First-principles data

Within r2SCAN, CaTaBO5 (No. 15) (remark: has imaginary modes; without LO-TO splitting) is found to have a highest phonon wavenumber at q = 0 (without LO–TO splitting) of 1006 cm-1.

Within r2SCAN, ordered ZnSe0.25S0.75 (No. 215) (remark: without LO-TO splitting) is found to have a highest phonon wavenumber at q = 0 (without LO–TO splitting) of 312 cm-1.

Y6MoO12 (R-3) was studied in r2SCAN (remark: without LO-TO splitting), where its highest phonon wavenumber at q = 0 (without LO–TO splitting) equals 761 cm-1.

Zn(C2NF3)2(AsF6)2 (No. 14) was studied in r2SCAN+rVV10 (remark: without LO-TO splitting), where its highest phonon wavenumber at q = 0 (without LO–TO splitting) equals 2413 cm-1.

lead cyanamide (No. 62) was studied in r2SCAN+rVV10 (remark: without LO-TO splitting), where its highest phonon wavenumber at q = 0 (without LO–TO splitting) equals 2012 cm-1.

Within r2SCAN, the barium bismuth oxide Ba2Bi2O5 (No. 14) (remark: without LO-TO splitting) is found to have a highest phonon wavenumber at q = 0 (without LO–TO splitting) of 596 cm-1.

Within r2SCAN, Tb2O(SeO3)2 (No. 138) (remark: without LO-TO splitting) is found to have a highest phonon wavenumber at q = 0 (without LO–TO splitting) of 828 cm-1.

beta-hafnium oxide phosphate was studied in r2SCAN (remark: without LO-TO splitting), where its highest phonon wavenumber at q = 0 (without LO–TO splitting) equals 1301 cm-1.